Within MS2, CaRhO6Br [P312] is found to have a volume of 12.3 Å3/atom.

Within r2SCAN meta-GGA, Ir7Al [Fm-3m] is found to have a unit cell dimension a of 7.683 Å, a ρ_calc of 20.10 g/cm3 and an average nearest-neighbor distance of 2.716 Å.

Within GFN1-xTB (tight binding), TiPd7 [Fm-3m] (at 3 GPa) is found to have a volume of 15.2 Å3/atom.

Sc3Ga [P63/mmc] was studied in rMS-RPBEl, where its near-Fermi-level density of states (DOS, window half-width ≈ 0.2 eV) equals 1.670 states/eV per atom.

TlNiInF6 [P312] was studied in DFT (PBEsol), where its formation energy equals -2.03 eV per atom.

U3ReO12 [Im-3m] was studied in PBEsol+U, where its magnetic moment equals 0.06 Bohr magnetons per atom.

Cr4Zn2CP [P-3m1] was studied in DFT-LDA (remark: doubtful: it includes the strain energy of another functional's geometry), where its formation energy equals 0.01 eV per atom.

Within r2SCAN-L, CoAl2SO8 [Cmmm] (-1.6% biaxial strain parallel to (001)) is found to have a largest atomic spin magnetic moment of 0.668 μ_B.

Within r2SCAN meta-GGA, InN [P42/mnm] is found to have a computed band-gap energy of 0.15 eV. Experimentally, InN (phase not stated) has a band gap of 0.7 eV (approximate, revised value).

Within DFT (PBEsol), Sn3Ge12Si [R3m] (-1.6% biaxial strain parallel to (0001)) is found to have a volume of 24.2 Å3/atom.

LuAgSi [P-62m] was studied in DFT (PBEsol), where its formation energy equals -0.63 eV per atom.

LaAgAuGa2 [P4/nmm] (with the lattice vectors of LaRhAuGa2) was studied in rVV10, where its near-Fermi-level density of states (DOS, window half-width ≈ 0.2 eV) equals 0.636 states/eV per atom.